Lu₂S₂Te [Immm, orthorhombic]
functional: PET-OMat-S (machine-learned potential)
lowest zone-center optical phonon frequency (negative if imaginary): 34.62 cm-1

Cd₃Zn₂STe₄ [R3m, rhombohedral]
functional: PET-OMAD-S (machine-learned potential)
lowest zone-center optical phonon frequency (negative if imaginary): 23.84 cm-1

Y₆ScGaN₈ [P2/m, monoclinic]
functional: MACE-MPA-0 (machine-learned potential)
lowest zone-center optical phonon frequency (negative if imaginary): -99.99 cm-1

Sr2ZrPdO6 [Fm-3m]
functional: PBEsol
lowest zone-center optical phonon frequency (negative if imaginary): -135.4 cm-1
average electronic part of the relative permittivity: 6.338
isotropically averaged refractive index n(λ → ∞): 2.517
double refraction (ne − no): 0.000

Fe₂PtPd₄Ni₅ [Pm, monoclinic]
functional: MACE-MPA-0 (machine-learned potential)
lowest zone-center optical phonon frequency (negative if imaginary): 72.29 cm-1

C10H6O6 [C2/c], at 1.5 GPa
functional: PET-OMAD-S+D3(BJ) (machine-learned potential)
lowest zone-center optical phonon frequency (negative if imaginary): 67.71 cm-1

Hf₂FeIn [P4/mmm, tetragonal]
functional: SG4
lowest zone-center optical phonon frequency (negative if imaginary): 55.39 cm-1

YNiGe [P6₃/mmc, hexagonal]
functional: PET-OMat-S (machine-learned potential)
lowest zone-center optical phonon frequency (negative if imaginary): -31.35 cm-1

Sr2Hf2ZrO8 [C2/m]
functional: MACE-MPA-0 (machine-learned potential)
lowest zone-center optical phonon frequency (negative if imaginary): 79.96 cm-1

C₁₈H₁₂ClN₃O₃ [P1̄, triclinic], at p = 2 GPa
functional: HSE06+D3(BJ)
remark: doubtful: the cell isn't fully relaxed
lowest zone-center optical phonon frequency (negative if imaginary): 25.42 cm-1

AlNi₇ [P2/m, monoclinic]
functional: SevenNet-0 (machine-learned potential)
lowest zone-center optical phonon frequency (negative if imaginary): 95.40 cm-1

Hf3Zr3RuBi2 [P-62m]
functional: SevenNet-l3i5 (machine-learned potential)
lowest zone-center optical phonon frequency (negative if imaginary): 34.54 cm-1

Fe₂NiSn [P4/mmm, tetragonal], in the Ir₂NiSn lattice
functional: PBEsol
lowest zone-center optical phonon frequency (negative if imaginary): 60.40 cm-1

Mg4Pt3Al [P4/mmm]
functional: PET-OMat-S (machine-learned potential)
lowest zone-center optical phonon frequency (negative if imaginary): 41.97 cm-1

Ti₄Ni₄GeSi₃ [Pm, monoclinic]
functional: PET-OMat-S (machine-learned potential)
lowest zone-center optical phonon frequency (negative if imaginary): 123.1 cm-1

CoRh2Pd2 [I4/mmm]
functional: MACE-MPA-0 (machine-learned potential)
lowest zone-center optical phonon frequency (negative if imaginary): 95.86 cm-1

Ba₂SrSn₃O₉ [Cmmm, orthorhombic]
functional: rigid-ion Morse (force field)
lowest zone-center optical phonon frequency (negative if imaginary): 87.28 cm-1

ZrCrPt₆ [P4/mmm, tetragonal]
functional: SevenNet-l3i5 (machine-learned potential)
lowest zone-center optical phonon frequency (negative if imaginary): 69.15 cm-1

ordered GaSe₀.₆₂₅S₀.₃₇₅ [P3m1, trigonal]
functional: MACE-MPA-0+D3(BJ) (machine-learned potential)
lowest zone-center optical phonon frequency (negative if imaginary): 14.53 cm-1

TiSHCl [R3m, rhombohedral]
functional: rev-vdW-DF2
lowest zone-center optical phonon frequency (negative if imaginary): 194.5 cm-1

SrCu₂GeO₄ [I4̄2m, tetragonal]
functional: SevenNet-l3i5 (machine-learned potential)
lowest zone-center optical phonon frequency (negative if imaginary): -87.54 cm-1

Rh₂AgCu₃ [P4/mmm, tetragonal]
functional: PET-OMat-S (machine-learned potential)
lowest zone-center optical phonon frequency (negative if imaginary): 79.04 cm-1

Hf3TaN [Pm-3m]
functional: PET-OMat-S (machine-learned potential)
lowest zone-center optical phonon frequency (negative if imaginary): 118.8 cm-1

C₂₈H₃₀O₂S₂ [P1̄, triclinic]
functional: PET-OMat-S+D3(BJ) (machine-learned potential)
lowest zone-center optical phonon frequency (negative if imaginary): 30.10 cm-1